compound; symmetry; theory; formation energy [eV per atom]
orthorhombic CuSi2N3; Imm2, No. 44; HSE; -0.80
orthorhombic Si5As2; Cmcm, No. 63; r²SCAN; -0.04
Nb2AlSiAs2; P-4m2; GGA-PBEsol; -0.56
cubic Fe2CoRh; Fm-3m, No. 225; r²SCAN; -0.19